{"formula": "V3Si on Si(110), with segregated N", "xc": "r²SCAN", "interfacial energy per unit area (γ_int) [J/m2]": 0.56}
{"formula": "C49-TiSi2 on Si(110), with Ba segregated at the interface", "xc": "r²SCAN", "interfacial energy per unit area (γ_int) [J/m2]": 1.15}
{"formula": "HfNi2Ga on H-terminated diamond(111)", "xc": "r²SCAN", "interfacial energy per unit area (γ_int) [J/m2]": 0.59}
{"formula": "LaPt5 on AlAs(110)", "xc": "r²SCAN", "interfacial energy per unit area (γ_int) [J/m2]": 0.39}
{"formula": "ZrN on diamond(110)", "xc": "r²SCAN", "interfacial energy per unit area (γ_int) [J/m2]": 4.33}
{"formula": "Ni3Al on GaN(0001)", "xc": "r²SCAN", "interfacial energy per unit area (γ_int) [J/m2]": 1.60}
{"formula": "ScRh3 on ZnO(10-10)", "xc": "r²SCAN", "interfacial energy per unit area (γ_int) [J/m2]": -1.20}
{"formula": "Hf5Si3 on AlN(0001)", "xc": "r²SCAN", "interfacial energy per unit area (γ_int) [J/m2]": 1.71}
{"formula": "Pt on BAs(001)", "xc": "r²SCAN", "interfacial energy per unit area (γ_int) [J/m2]": -0.42}
{"formula": "Pt7Cu on GaN(0001)", "xc": "r²SCAN", "interfacial energy per unit area (γ_int) [J/m2]": 0.05}
{"formula": "CoSn2 on SiGe(110)", "xc": "r²SCAN", "interfacial energy per unit area (γ_int) [J/m2]": 0.80}
{"formula": "RhTe2 on InP(100)", "xc": "r²SCAN", "interfacial energy per unit area (γ_int) [J/m2]": 0.65}